DFT results

Q: What does DFT (PBEsol) give for MgPb in Pmma, orthorhombic (biaxial ε∥ = +1.5%, (001) plane)?
A: The ⟨vF⟩ is 11.20 10⁵ m/s and the ⟨σ∥⟩ (tension positive) is 1.067 GPa.

Task: estimate the DFT (PBEsol) result for NbAg in Cmmm (on the lattice of MoAg) (remark: doubtful).
Answer: ⟨vF⟩ 5.858 10⁵ m/s

Q: What does revPBE give for Zr3Sc in Pm-3m, cubic?
A: The ⟨vF⟩ is 3.069 10⁵ m/s.

Q: What does r2SCAN meta-GGA give for In in Pm-3m, cubic (remark: doubtful)?
A: The ⟨vF⟩ is 14.05 10⁵ m/s.

Task: estimate the LDA (VWN) result for CdSe in Fm-3m (+3.6% uniaxial strain along [111]).
Answer: ⟨vF⟩ 4.473 10⁵ m/s

Task: estimate the DFT (PBE) result for TiNb in Pmmn (remark: doubtful).
Answer: ⟨vF⟩ 3.196 10⁵ m/s

Q: What does rev-vdW-DF2 give for moncheite (PtTe2) (remark: doubtful)?
A: The ⟨vF⟩ is 5.069 10⁵ m/s.

Q: What does DFT (PBE) give for CoCu2Al in R3m, rhombohedral?
A: The ⟨vF⟩ is 3.292 10⁵ m/s, the spin polarization ratio near the Fermi energy is -42.55 %, the maximum site-projected spin moment is 1.157 μ_B, the orientationally averaged unscreened plasma frequency is 5.132 eV, the Drude plasma frequency for light polarized in the basal plane is 5.068 eV and the Drude plasma energy ħω_p along the c axis is 5.257 eV.

Q: What does DFT (PBE) give for CdMnO2 in R-3m (remark: not the ground state)?
A: The ⟨vF⟩ is 2.326 10⁵ m/s and the maximum site-projected spin moment is 4.401 μ_B.

Q: What does r²SCAN+rVV10 give for SiSbCl in P3m1, trigonal?
A: The ⟨vF⟩ is 4.204 10⁵ m/s.

Q: What does DFT (PBE) give for Pt2CuIn in P4/mmm, tetragonal (uniaxial [100] strain of -1%) (remark: doubtful)?
A: The ⟨vF⟩ is 5.769 10⁵ m/s.

Task: estimate the DFT (PBE) result for NiAs-type ZrTe in P63/mmc (remark: doubtful).
Answer: ⟨vF⟩ 3.038 10⁵ m/s